HSE06 run on Nb2V2CN3 in P3m1, (11-20) surface, 5.8 Å film (remark: doubtful: the cells may be in different spin or electronic states, so their differences needn't come from the stated change) finished: density of states within about 0.2 eV of the Fermi level = 0.071 states/eV per atom
r2SCAN+D3(BJ)+SOC run on HfTaN in P4/nmm, (100) surface, 8.2 Å film finished: work function = 3.44 eV
PBEsol run on CoNi₂Zn in R3̄m finished: elastic constant C12 = 137.4 GPa, elastic constant C13 = 117.1 GPa, elastic constant C33 = 362.4 GPa, elastic constant C44 = 72.49 GPa, largest spin moment on one atom = 1.626 μB, Poisson's ratio (Hill average) = 0.314
HSE06 run on Mg3Cd3S2Se4 in P3m1, Br substituting for S (next to 4 Mg), 1 in 8 (remark: doubtful: it includes the strain energy of another functional's geometry) finished: substitution energy = 1.67 eV
rVV10 run on berndtite (SnS₂) in P3̄m1, Co_Sn, site fraction 1/9 finished: substitution energy = 0.70 eV
PET-OMat-S (machine-learned potential) run on Ge2N2O in Cm, Cd substituting for Ge, 1 in 12 finished: substitution energy = 5.30 eV
HSE06 run on BaCd, (110) slab, t ≈ 9 Å, outermost Ba atoms replaced with Y finished: work function = 3.36 eV
PBEsol run on Au₂In₂SnBi in R3m finished: lowest optical phonon at the zone centre (negative if imaginary) = 31.79 cm⁻¹
HISS run on AgPS(100) in Pnma, thickness t = 17.7 Å (remark: doubtful: it includes the strain energy of another functional's geometry) finished: surface energy = 0.23 J/m²
PBEsol run on Ru₄Zn₂GaGe in P4/mmm, Vac_Ge (q = 0), 32 atoms per supercell finished: density of states within about 0.4 eV of the Fermi level = 1.125 states/eV per atom
r2SCAN run on CsGaBr₄(100) in Pnma, thickness t = 6.1 Å finished: electron affinity = 2.77 eV
PBEsol run on CoCu6Al in R-3m, (11-20) surface, 6.0 Å film finished: mean distance to the nearest neighbour = 2.432 Å, distance between the film's outermost nuclei = 4.239 Å, shortest distance between two atoms = 2.390 Å
r2SCAN run on Zr₅AlC₂ in P6̄m2 finished: density of states within about 0.4 eV of the Fermi level = 0.494 states/eV per atom
HSE06 run on ordered SrS₀.₂Se₀.₈ in I4/mmm finished: calculated smallest direct gap = 3.164 eV
r2SCAN run on SrTcO₃ in C2/m, Bi_Tc, site fraction 1/6 (remark: doubtful: two programs disagree under PBEsol) finished: net spin moment of the cell = 0.000 μB, largest spin moment on one atom = 0.224 μB
r2SCAN+D3(BJ) run on TaSn2S6 in C2/m, sheet, 1 layer finished: density of states within about 0.2 eV of the Fermi level = 0.171 states/eV per atom
HSE06 run on HfZrTa₂Si₂, (100) slab, t ≈ 8 Å, outermost Ta atoms replaced with V finished: work function = 4.13 eV
PBEsol run on Y₂V₂O₇ in Fd3̄m, Hf_V, site fraction 1/8 finished: substitution energy = -3.21 eV
WC run on SrSnS₂(100) in Pmn2₁, thickness t = 10.4 Å finished: calculated smallest direct gap = 0.789 eV
HSEsol run on Sc₅Co(100) in C2/m, thickness t = 10.1 Å (remark: doubtful: it includes the strain energy of another functional's geometry) finished: surface energy = 1.23 J/m²
LDA run on MgSc₂Pt₂ in P4/mbm (remark: doubtful: it includes the strain energy of another functional's geometry) finished: energy of formation = -1.00 eV per atom
OFR2 run on UOS in P4/nmm finished: net moment = 0.64 μB per atom
HSE06 run on TaZn3 in P4/mmm, W substituting for Ta, 1 in 8 finished: density of states within about 0.4 eV of the Fermi level = 0.224 states/eV per atom
PBEsol run on ordered Hf₀.₅Ti₀.₅N(112̄0) in P6₃/mmc, thickness t = 6.1 Å finished: work function = 3.46 eV
HISS run on Ti₂CoZn(110) in P4/mmm, thickness t = 4.2 Å (remark: doubtful: it includes the strain energy of another functional's geometry) finished: surface energy = 1.86 J/m²
r2SCAN+rVV10 run on ScTiMn₄ in F4̄3m, Vac_Sc (q = 0), supercell size: 24 atoms, reference: pure elements (remark: doubtful) finished: defect formation energy = 3.83 eV
revTPSS run on PtTe₂ in Pa3̄, Vac_Pt (q = 0), Pt-rich limit, 24-atom supercell (remark: doubtful: it includes the strain energy of another functional's geometry) finished: defect formation energy = 0.39 eV
PBEsol run on Y2Co2Zn in Immm, (100) surface, 8.1 Å film finished: calculated band gap = 0.00 eV
r2SCAN run on Mn2Ga2Si in P-3m1 finished: volume = 14.5 Å³ per atom
r2SCAN+D3(BJ)-ATM run on Mg₂TaN₃ in C2/m, Sn_Ta, site fraction 1/6 finished: substitution energy = 5.92 eV
PBEsol run on Ti₆MoCo₅(001) in Immm, thickness t = 6.3 Å finished: work function = 4.32 eV
HSEsol run on Ti₅Ru₄Al in P4/mmm finished: density of states within about 0.2 eV of the Fermi level = 0.409 states/eV per atom